ScCu5Ga6Si (scandium copper gallium silicide) (P1), far pair | BLYP | D(E) averaged from about 0.4 eV below to about 0.4 eV above E_F 0.276 states/eV per atom
intermetallic ScNi2Au (P4/mmm), Sc_Au (q = 0) defect, 32-atom cell | DFT-r2SCAN | D(E) averaged from about 0.4 eV below to about 0.4 eV above E_F 0.339 states/eV per atom
Hf3Zr2CN4 (I4/mmm), Bi_Zr defect, 1 in 10 | DFT-HSE06 (remark: doubtful) | D(E) averaged from about 0.4 eV below to about 0.4 eV above E_F 0.219 states/eV per atom
intermetallic MgAgZn2 (I4/mmm), Au_Zn defect, 1 in 16 | SOGGA | D(E) averaged from about 0.4 eV below to about 0.4 eV above E_F 0.276 states/eV per atom
2H-niobium(IV) sulfide, Ge_S defect, 6.25% Ge | HSE12s | D(E) averaged from about 0.4 eV below to about 0.4 eV above E_F 0.342 states/eV per atom
FeCoPd2P2 (iron cobalt palladium phosphide) (P-4m2) | r2SCAN+SOC | D(E) averaged from about 0.4 eV below to about 0.4 eV above E_F 0.543 states/eV per atom
Mo3ReS6Te2 (P1), I_S defect (site 6 of 6), 1 in 12 | r2SCAN+D3(BJ) | D(E) averaged from about 0.4 eV below to about 0.4 eV above E_F 0.238 states/eV per atom
intermetallic ZrPd12Bi3 (P4/mmm), V_Pd (q = 0) defect (site 1 of 5), 32-atom cell | r2SCAN+D3(BJ)-ATM | D(E) averaged from about 0.4 eV below to about 0.4 eV above E_F 0.519 states/eV per atom
HfRuSb (hafnium ruthenium antimonide) (F-43m), V_Hf (q = 0) defect, 24-atom cell | r2SCAN+rVV10 | D(E) averaged from about 0.4 eV below to about 0.4 eV above E_F 0.785 states/eV per atom
intermetallic Mg4CuGa (I422), In_Mg defect, 1 in 16 | DFT-PBEsol | D(E) averaged from about 0.4 eV below to about 0.4 eV above E_F 0.375 states/eV per atom
Cu3AsS4 (P-43m), Li_Cu defect, 1 in 12 | DFT-PBEsol | D(E) averaged from about 0.4 eV below to about 0.4 eV above E_F 0.369 states/eV per atom
Au2Cu (I4/mmm) | DFT (LDA) (remark: doubtful: the cells may differ in a second way, such as a distortion that only some of them made, so their differences needn't come from the stated change) | D(E) averaged from about 0.4 eV below to about 0.4 eV above E_F 0.287 states/eV per atom
MgScCo4B4 (magnesium scandium cobalt boride) (P4/mmm), V_Sc (q = 0) defect, 40-atom cell | TM | D(E) averaged from about 0.4 eV below to about 0.4 eV above E_F 0.395 states/eV per atom
HfZrSbAs (P-6m2), V_As (q = 0) defect, 32-atom cell | DFT-PBEsol | D(E) averaged from about 0.4 eV below to about 0.4 eV above E_F 0.471 states/eV per atom
Co2ZrSi2 (I4/mmm), V substituting for Zr, 1 in 5 | DFT-PBEsol | D(E) averaged from about 0.4 eV below to about 0.4 eV above E_F 0.607 states/eV per atom | spin polarisation near the Fermi level 4.22 % | net μ_spin per cell 0.838 μ_B | maximum local spin moment 0.869 μ_B
Pt3Al (Pm-3m), Rh substituting for Al, 1 in 8 | r2SCAN-L | D(E) averaged from about 0.4 eV below to about 0.4 eV above E_F 0.810 states/eV per atom